We ran r²SCAN on Sr<sub>6</sub>ScAl(BO<sub>3</sub>)<sub>6</sub> (No. 148) and found that its net magnetic moment is 0.0 μB per atom.

We ran r²SCAN on CeCoAl<sub>4</sub> (No. 51) (remark: the magnetic order is undecided) and found that its net magnetic moment is 0.2 μB per atom.

When Ag(AsF<sub>6</sub>)F (No. 62) is calculated with r²SCAN+rVV10, the net magnetic moment is 0.0 μB per atom.

We ran r²SCAN on W<sub>7</sub>Mo<sub>24</sub>Pt (No. 225) and found that its net magnetic moment is 0.0 μB per atom.